r²SCAN+SOC gives a neutral missing gallium atom (VGa) (site 2 of 2) in Mg-Ga compound Mg3Ga (R-3m) (32-atom cell, Mg-rich growth conditions) (remark: doubtful: it includes the strain energy of another functional's geometry) a ΔEf of 1.10 eV. r2SCAN predicts that a neutral Nb vacancy (site 2 of 3) in Hf3Nb3TiC7 (Cm) (42-atom cell, from the pure elements) has a ΔEf of 6.25 eV. HSE06 gives a neutral B interstitial in La3Rh9B2Ge (P-3m1) (30-atom cell, from the pure elements) (remark: doubtful: it includes the strain energy of another functional's geometry) a ΔEf of 0.16 eV. SevenNet-l3i5 (machine-learned potential) gives a neutral missing calcium atom (VCa) (site 2 of 3) in Ca-Mg compound Ca5Mg (P-6m2) (24-atom cell, Mg-rich growth conditions) a ΔEf of 0.20 eV.